Computed values

[r2SCAN meta-GGA] Y at the Σ17 (530)[001] symmetric tilt grain boundary in bcc Mo, one solute atom per 0.87 nm² (remark: only its sign was checked against measurements): ΔW_sep per solute atom (Rice-Wang), as-cleaved solute site, negative for embrittlement = -1.21 eV, change in work of separation per area, solute retained at the site exposed by cleavage = -0.22 J m⁻²